Computed values

[r²SCAN] delafossite AgRhO2 in R-3m, no. 166: decomposition energy (negative if stable) = 0 meV per atom
[r2SCAN+U] tetragonal Cu2HgO4 in I4_1/a, no. 88: decomposition energy (negative if stable) = 63 meV per atom
[r2SCAN+rVV10] ZnGa4P4S in R3m: decomposition energy (negative if stable) = 21 meV per atom, cohesion energy = 3.69 eV atom⁻¹
[r2SCAN+U] rhombohedral Bi2FeInO6 in R3, no. 146 (remark: with spin-orbit coupling): decomposition energy (negative if stable) = 44 meV per atom
[r²SCAN] rhombohedral BaCdPbP2 in R-3m, no. 166: decomposition energy (negative if stable) = 4 meV per atom
[r²SCAN] beta-gallium oxyhydroxide in Pmn2_1, no. 31: decomposition energy (negative if stable) = 14 meV per atom
[r²SCAN] LuBi3O6 in Pc: decomposition energy (negative if stable) = 50 meV per atom
[r²SCAN] monoclinic NaSrCaGeN3 in C2/m, no. 12: decomposition energy (negative if stable) = 1 meV per atom
[r²SCAN] monoclinic CaDyTiNbO4N2 in Pc, no. 7: decomposition energy (negative if stable) = 40 meV per atom
[r²SCAN] orthorhombic InSn2Te2Se in Imm2, no. 44: decomposition energy (negative if stable) = 84 meV per atom, electronic DOS g(E_F) = 0.34 per eV per atom
[r²SCAN] cubic Tl2GaTi(AsO4)3 in P2_13, no. 198: decomposition energy (negative if stable) = 2 meV per atom, cohesion energy = 4.55 eV atom⁻¹
[r²SCAN] tetragonal CuHgZnGaTe4 in I-4, no. 82: decomposition energy (negative if stable) = 11 meV per atom
[r²SCAN] cubic cobalt(II) selenide in F-43m, no. 216: decomposition energy (negative if stable) = -7 meV per atom
[r²SCAN] CrTe in P63/mmc (remark: with spin-orbit coupling): decomposition energy (negative if stable) = 42 meV per atom
[r2SCAN+rVV10] tetragonal Cd2AuGaTe4 in I-42m, no. 121 (remark: with spin-orbit coupling): decomposition energy (negative if stable) = 41 meV per atom
[r2SCAN+rVV10] orthorhombic Li2Ti3Fe2Co2Ge3 in Imm2, no. 44: decomposition energy (negative if stable) = 99 meV per atom
[r²SCAN] Ga3Rh5O12 in R3: decomposition energy (negative if stable) = 40 meV per atom
[r²SCAN] Hf2TiWAl3 in P6mm (remark: with spin-orbit coupling): decomposition energy (negative if stable) = 31 meV per atom
[r²SCAN] monoclinic Pt2IrTeSe5 in Pm, no. 6: decomposition energy (negative if stable) = 37 meV per atom
[HSE06+D3] rhombohedral thallium bismuth telluride in R3m, no. 160: decomposition energy (negative if stable) = 23 meV per atom
[r²SCAN] triclinic CdIn7Ga2ON9 in P1, no. 1: decomposition energy (negative if stable) = 62 meV per atom
[r2SCAN+rVV10] Cs3BiTe3 in C2/c (remark: with spin-orbit coupling): decomposition energy (negative if stable) = 33 meV per atom
[r2SCAN+rVV10] Li2AgSb in F-43m: decomposition energy (negative if stable) = 2 meV per atom
[r2SCAN+U] orthorhombic vanadium monoxide in Cmcm, no. 63: decomposition energy (negative if stable) = 19 meV per atom
[rev-vdW-DF2] orthorhombic CuTe5 in Cmcm, no. 63: decomposition energy (negative if stable) = 46 meV per atom, electronic DOS g(E_F) = 0.56 per eV per atom
[r²SCAN] orthorhombic MgMnV(BO3)2 in Pnn2, no. 34: decomposition energy (negative if stable) = 50 meV per atom
[r2SCAN+U] CuNi4O5 in P-1: decomposition energy (negative if stable) = 33 meV per atom
[r2SCAN+U] tetragonal LiTiWO4 in P4_122, no. 91 (remark: with spin-orbit coupling): decomposition energy (negative if stable) = 116 meV per atom
[r²SCAN] orthorhombic Li3Ba2AgTe4 in Pmc2_1, no. 26: decomposition energy (negative if stable) = 25 meV per atom